DFT results

r²SCAN gives mercury replacing silver (Hg_Ag) (site 2 of 4) in triclinic AgVO3 in P1 (1/8 substitution) a ΔE_sub of 0.82 eV.

rev-vdW-DF2 predicts that Au2N4TeSe in P1 has a ΔEf of 0.01 eV/atom.

HSE06 predicts that vanadium replacing silicon (site 4 of 4) in monoclinic SiO2 in C2 (12.5% V doping) has a calculated gap between the highest occupied and lowest unoccupied levels of 2.933 eV, a net spin magnetic moment per cell of 1 μB and a largest single-site spin moment (m_max) of 0.725 μB.

HSE06 gives tetragonal BeAg2SnS4 in I-4 a ΔEf of -0.54 eV/atom.

HISS predicts that Ga substituting for Zr in AlB2-type ZrB2 in P6/mmm (1 in 8) has a DOS near EF (about ±0.4 eV) of 0.075 states/eV per atom.

BEEF-vdW gives the (110) face of orthorhombic Ga3PAs2 in Cmc2_1 (11.6 Å thick film) an EA of 4.00 eV.

LDA predicts that a two-dimensional structure of trigonal InGaSSe in P3m1 (1L) has a me* of 0.19 m_e.

HSE06 predicts that ThCdNAs in R-3m has a calculated widest gap in the density of states around EF of 1.111 eV and a calculated gap between the highest occupied and lowest unoccupied levels of 1.111 eV.

PBEsol gives the (010) surface of PdAg4Sn in C2/m (6.4 Å film) a calculated energy band gap of 0.00 eV.

HISS predicts that the (110) surface of In4PAs3 in Pmn21 (8.3 Å film) has a calculated direct gap Eg,dir of 1.502 eV.

PET-OMat-S (machine-learned potential) gives indium replacing gallium (InGa) in rhombohedral Sc4Pt3Ga in R-3m (1/4 substitution) a ΔE_sub of 0.51 eV.

r²SCAN predicts that scandium replacing cadmium (ScCd) in chalcopyrite CdGeP2 (1/8 substitution) has a unit-cell parameter a of 5.782 angstrom, a c-axis lattice parameter of 10.82 angstrom, an average nearest-neighbor distance at the 4-coordinate dopant site of 2.558 angstrom and a volumetric strain based on volume per atom of 0.661 %.

LC-ωPBE gives a neutral manganese-site vacancy (VMn) (site 2 of 2) in orthorhombic Cs2Mn3Te4 in Ibam (36 atoms per supercell) (remark: not the ground state) a net spin magnetic moment per cell of 53 μB and a largest single-site spin moment (m_max) of 4.662 μB.

LDA predicts that the (10-10) face of trigonal TiTaC2 in P-3m1 (8.9 Å thick film) has a workfunction of 4.40 eV.

r²SCAN predicts that a neutral carbon-site vacancy (VC) in tetragonal Si4CGe3 in P-4m2 (64 atoms per supercell) has an average nearest-neighbor outward relaxation at the defect site of 0.210 angstrom and a maximum displacement of a host atom from its unrelaxed position of 0.315 angstrom.

HSE06 gives the (010) face of monoclinic Cd3HgSeTe3 in Cm (9.1 Å thick film) a calculated direct gap Eg,dir of 1.850 eV.

LDA gives a sheet of Sn3ZnO4 in Amm2 (1 layer) a me* of 0.64 m_e.

PBEsol predicts that tetragonal HfTiCu in I4mm has a DOS near EF (about ±0.2 eV) of 0.606 states/eV per atom, a ⟨vF⟩ of 3.379 10⁵ m/s, a Voigt–Reuss–Hill shear modulus of 59.30 GPa, a Young's modulus E in the Hill approximation of 154.9 GPa, an elastic modulus C11 of 211.1 GPa and an elastic modulus C12 of 80.13 GPa.

PBEsol predicts that the (001) face of monoclinic Au6In3Sb2 in P2_1/c (9.8 Å thick film) (remark: doubtful: the cells may differ in a second way, such as a distortion that only some of them made, so their differences needn't come from the stated change) has a surface formation energy of 0.46 J/m2.

LDA gives zinc replacing lithium (ZnLi) (site 2 of 2) in triclinic CsLi2YBr6 in P1 (1/6 substitution) a net spin magnetic moment per cell of 1 μB and a largest single-site spin moment (m_max) of 0.468 μB.

r²SCAN gives phosphorus replacing tellurium (PTe) in monoclinic In3SbTe2 in C2/m (1/10 substitution) a DOS near EF (about ±0.4 eV) of 0.265 states/eV per atom.

PBEsol predicts that Si substituting for Al (next to 6 Al and 8 Cu) in CoCu3Al4 in P4/mmm (1 in 16) has a DOS near EF (about ±0.4 eV) of 0.318 states/eV per atom, a spin polarization around the Fermi energy of -5.92 %, a net spin magnetic moment per cell of 1.239 μB and a largest single-site spin moment (m_max) of 0.361 μB.

rMS-RPBEl gives Ru substituting for Fe in TaVFe4 in F-43m (1 in 16) (remark: doubtful: it includes the strain energy of another functional's geometry) a ΔE_sub of 0.17 eV.

MS-B86bl predicts that the (001) face of monoclinic Mg2GaAl2 in P2/m (20.7 Å thick film) has a calculated energy band gap of 0.00 eV.